bare TiSi2 (001) substrate (C54 phase), Si atom (bonded to 3 Cl and Si, and to Si of the surface) of intact adsorbed Si2Cl6, coverage 0.64 per nm² by r2SCAN ΔSCF on r2SCAN+rVV10 geometries (remark: its lab check passed, but had no case like this; the thin slab distorts; the surface is metastable, as it has a lower form; partly dissociated, with a bond stretched by over 18%; at best metastable, as a reacted form is lower; a bond of the surface opens) => silicon 2p3/2 electron binding energy below the Fermi level after calibration against a single experimental peak 101.31 eV, XPS chemical shift of Si 2p3/2 from the substrate component 2.34 eV, initial-state contribution to the substrate-referenced silicon 2p3/2 binding-energy shift 2.04 eV, Si 2p3/2 final-state shift vs. the substrate line 0.30 eV
a single Ir adatom at a B step (with a triangular microfacet), with Ni in every second site of its edge, of Ir(111) by transition-state theory on PBEsol (remark: the same calculation in r2SCAN+rVV10 missed its lab check on barriers; the adatom is metastable, as it's lower once it enters or rearranges the surface; the added element's arrangement is assumed) => k_edge per path for hopping along the step foot (T = 25 °C) 0.00056 s⁻¹, k_edge per path for hopping along the step foot (T = 100 °C) 0.70 s⁻¹, k_edge per path for hopping along the step foot (T = 250 °C) 2400 s⁻¹, k_edge per path for hopping along the step foot (T = 400 °C) 220000 s⁻¹
gallium zinc oxide (amorphous, 1 Ga per 2 Zn), O atom (bonded to 1 Ga and 2 Zn; 3.28 Å from the defect) at interstitial H (charge +1; as a hydroxyl; nearest metals Zn at 2.3 Å, Ga at 2.4 Å, Ga at 2.8 Å, Zn at 3.0 Å and Zn at 3.1 Å) by r2SCAN meta-GGA (remark: not checked against measurements; a learned potential made the glass; includes a lasting rearrangement of the glass; without the cell's charged background, about 0.2 eV higher per unit of positive charge; with the core hole its sign may differ) => O 1s binding energy shift in the initial-state approximation, relative to the O mean in the pristine film -0.41 eV, O 1s binding energy shift in the initial-state approximation, relative to the same atom without the defect 0.03 eV
amorphous InGaZnO4 of low density (5.53 g/cm³), O atom (bonded to 1 In, 1 Ga and 1 Zn at 1.83 to 2.10 Å), defect-free, quenched sample 6 by r2SCAN meta-GGA (remark: such values missed their lab check; a learned potential made the glass) => NQCC C_Q for ¹⁷O 5.13 MHz, electric field gradient asymmetry parameter 0.53